Calculated properties

[hybrid DFT (HSE06)] triclinic Cu₄Hg₂SiGeS₄Se₄ in P1, -1.6% biaxial strain in the (010) plane: calculated smallest direct gap = 1.133 eV, E_strain = 4.792 meV per atom, mean in-plane stress (negative in compression) = -2.142 GPa
[hybrid DFT (HSE06)] AgLiIn2Te4 in Aem2: calculated energy gap = 0.8 eV
[TASK] triclinic C₆H₁₄F₂N₂O₁₀Sn₂ in P1̄, at 2 GPa: calculated energy gap = 3.3 eV
[DFT (r2SCAN)] MgLu3Rh3Cu2 in Amm2: V/N = 18 Å³ per atom
[DFT (PBEsol)] CoFeBi2O8 in Cmmm (remark: doubtful: the run may have ended in a false, metastable or unconverged electronic or spin state): net spin moment = 0.4 μ_B/atom
[hybrid DFT (HSE06)] monoclinic RuIrCu₃Al₅ in Cm: calculated energy gap = 0.0 eV
[PBEsol+D3(BJ)] Na3TeF in Pm-3m: effective mass of electrons = 0.23 m0
[hybrid DFT (HSE06)] tetragonal NaMoIn₂F₆ in P4/mmm, P4/mmm order with 67% unlike pairs: calculated energy gap = 2.3 eV